DFT results

When interstitial B at the coincidence interface of tetragonal MoSi2(110) with N-terminated WC-type TaN(0001) (one solute atom per 0.71 nm², matched at 4:9 surface cells, rotated by 0.1°, TaN strained by 2.8% and 2.5%) is calculated with DFT-r2SCAN (remark: not checked against measurements; an idealized interface, with no sites tried inside the TaN; the host has moments that may be an artifact; the fracture surfaces are metastable), the free-surface segregation energy from an interstitial site in bulk MoSi2 (negative if bound) (solute on the TaN fracture surface) is -3.12 eV.